Computed values

## Ti3BiO6 (P-1)
DFT (r2SCAN) results
density: 4.90 g/cm³
decomposition energy ΔE_d (compound minus competing phases): 79 meV atom⁻¹
E_coh: 6.25 eV per atom
Fermi-level density of states: 0.16 per eV per atom

## Sn2NaI5 (Cmcm)
DFT (r2SCAN) results
density: 4.16 g/cm³
decomposition energy ΔE_d (compound minus competing phases): 39 meV atom⁻¹
E_coh: 2.47 eV per atom

## Sn3Ag4YTe8 (R-3m)
DFT (r2SCAN) results
density: 6.97 g/cm³
decomposition energy ΔE_d (compound minus competing phases): 34 meV atom⁻¹
E_coh: 3.11 eV per atom
Fermi-level density of states: 0.23 per eV per atom

## CoTeO3 (R-3)
r²SCAN+U+rVV10 results
density: 5.34 g/cm³
decomposition energy ΔE_d (compound minus competing phases): 31 meV atom⁻¹

## Mg15ZnS16 (I-43m)
DFT (r2SCAN) results
density: 2.18 g/cm³
decomposition energy ΔE_d (compound minus competing phases): 32 meV atom⁻¹
E_coh: 3.93 eV per atom

## CuTcO4 (I-4)
DFT (r2SCAN) results
density: 3.03 g/cm³
E_coh: 4.84 eV per atom

## Fe2Sr3O6 (Cc)
r²SCAN+U results
density: 4.84 g/cm³
decomposition energy ΔE_d (compound minus competing phases): 50 meV atom⁻¹

## Co5CuTe8 (F-43m)
DFT (r2SCAN) results
density: 7.47 g/cm³
decomposition energy ΔE_d (compound minus competing phases): 28 meV atom⁻¹
E_coh: 3.39 eV per atom
Fermi-level density of states: 0.25 per eV per atom

## Li3Zn2Be2Al3S10 (P1)
DFT (r2SCAN) results
density: 2.57 g/cm³
decomposition energy ΔE_d (compound minus competing phases): 22 meV atom⁻¹
E_coh: 4.08 eV per atom

## Y24UMo3O48 (R-3)
DFT (r2SCAN) results
density: 5.50 g/cm³
decomposition energy ΔE_d (compound minus competing phases): 1 meV atom⁻¹
E_coh: 7.02 eV per atom

## Ag20Co27Ge25Si (P-62m)
DFT (r2SCAN) results
density: 8.72 g/cm³
decomposition energy ΔE_d (compound minus competing phases): 78 meV atom⁻¹
E_coh: 3.93 eV per atom
Fermi-level density of states: 0.33 per eV per atom

## Sn3TiO8 (P2)
r²SCAN+rVV10 results
density: 6.47 g/cm³
decomposition energy ΔE_d (compound minus competing phases): 25 meV atom⁻¹
E_coh: 5.46 eV per atom

## β-PbO2
r²SCAN+rVV10 results
density: 9.49 g/cm³
decomposition energy ΔE_d (compound minus competing phases): -54 meV atom⁻¹
E_coh: 3.96 eV per atom
Fermi-level density of states: 0.04 per eV per atom
experimental value: density = 9640 kg/m³ (298 K), cohesive energy = 232 kcal/mol

## Ti2CsAs2O (I4/mcm)
DFT (r2SCAN) results
density: 4.86 g/cm³
decomposition energy ΔE_d (compound minus competing phases): -10 meV atom⁻¹
E_coh: 4.66 eV per atom
Fermi-level density of states: 0.43 per eV per atom

## YPd5Cd2 (I4/mmm)
DFT (r2SCAN) results
density: 10.24 g/cm³
decomposition energy ΔE_d (compound minus competing phases): 36 meV atom⁻¹
E_coh: 3.98 eV per atom
Fermi-level density of states: 0.35 per eV per atom

## Ti2HfC (Cmmm)
DFT (r2SCAN) results
density: 7.61 g/cm³
decomposition energy ΔE_d (compound minus competing phases): 77 meV atom⁻¹
E_coh: 6.34 eV per atom
Fermi-level density of states: 0.72 per eV per atom